First-principles data

| Formula | Case | Method | Remark | Work function change upon coating [eV] |
|---|---|---|---|---|
| bare (111)-oriented silver surface | ordered monolayer of the sulfonic acid C10H5F17O3S (R-SO3H → RSO3* + ½ H2, R = 1H,1H,2H,2H-perfluorodecyl), 3.47 molecules per nm², 1 per cell | rev-vdW-DF2 | this kind of calculation missed its lab check; such changes were mostly too negative | 0.95 |